TiHf2O6 (C2/c) | DFT (r2SCAN) | electronic contribution to the dielectric constant 4.93 | lowest optical phonon frequency at Γ 77 cm-1 | highest zone-centre vibrational frequency including the LO shift 830 cm-1
Bi2O2Te (I4/mmm), gap: HSE06, wavelength: 248, period: 100, width: 30, height: 150 | an index that was given by hand (remark: with an index that was given by hand) | wire-grid polarisation extinction ratio for 248 nm light 53.5 dB | pass-axis transmittance of the wire grid at 248 nm 42 % | Re(ñ) of the film at 248 nm 2.73 | extinction coefficient k of the film at 248 nm 1.56
BeSiB2As4 (I-4) | DFT (r2SCAN) | atomic volume 16.2 Å^3/atom
FeS2O6 (P-1) | r2SCAN+U | shear modulus G 19 GPa | Young's modulus (Y) 49 GPa
Zn2HgSe3 (I-4m2) | hybrid DFT (HSE06) | computed bandgap 1.31 eV
Ni4ZnO5 (I4/m) | r2SCAN+U | bulk modulus K 209 GPa
GeMo4Se8 (F-43m) | r2SCAN+rVV10 | bulk modulus K 86 GPa
Sn5Sb6 (P4/nmm) | DFT (r2SCAN) | net magnetization 0.00 μB per atom